Computed values

Q: What does r²SCAN give for the barium rhodium fluoride BaRhF₆ in Fm3̄m, cubic?
A: The highest spin moment in any atom-centred sphere is 0.59 μ_B.

Q: What does r²SCAN+U give for the barium iron palladium oxide Ba₃Fe₂PdO₉ in P3̄m1, trigonal?
A: The highest spin moment in any atom-centred sphere is 3.66 μ_B.

Q: What does r²SCAN give for pyrite-type RuO₂?
A: The highest spin moment in any atom-centred sphere is 0.57 μ_B, the average spin splitting within 1 eV below the valence band maximum is 0.067 eV, the average spin splitting in the lowest 1 eV of unoccupied states is 0.080 eV, the maximum current spin polarization is 7 % and the energy of the lowest competing magnetic order relative to the lowest altermagnetic order is 1.8 meV per magnetic atom.

Task: estimate the r²SCAN result for the La-Y-Mg compound La₂Y₃Mg₂ in Cmmm, orthorhombic.
Answer: highest spin moment in any atom-centred sphere 0.28 μ_B